Calculated properties

| Compound | Case | Theory | Remark | Share of the conduction band minimum on layer 5 from the bottom [%] | Share of the conduction band minimum on layer 6 from the bottom [%] |
|---|---|---|---|---|---|
| WSe<sub>2</sub>, 6 layers, stacked AbA BcB CaC BcB AbA BcB | site letters run upward through the stack, cations lowercase and anions uppercase | r2SCAN+rVV10 | not checked against measurements | 30 | 10 |